- sapphire (alumina), As_{Al}, charge -3, spin 1/2, about C1 symmetry, nucleus: Al with 6 O at 1.83 to 1.98 Å, 4.56 Å from the atom with the most spin: r2SCAN on HSE06 geometries (remark: this charge is never the stable one) quadrupole coupling eQVzz/h of ²⁷Al -2.98 MHz, net spin on the atom (in its Voronoi cell) 0.006 electrons
- wurtzite AlN (P63mc), vacancy of N, charge 0, spin 1/2, about Cs symmetry, nucleus: Al with 4 N at 1.88 to 1.89 Å, 3.05 Å from the atom with the most spin: PBEsol on HSE06 geometries quadrupole coupling eQVzz/h of ²⁷Al 1.61 MHz, net spin on the atom (in its Voronoi cell) 0.010 electrons